First-principles data

| crystal | system | expt. | method | theoretical minimum direct band gap [eV] |
|---|---|---|---|---|
| 4H-SiC | -1% biaxial strain in the (11-20) plane | unstrained SiC (3C, F-43m): smallest direct gap 5.8 eV (X5v-X1c critical point transition, assigned with band calculation, reflectivity) | GW (G0W0 from PBE) | 4.298 |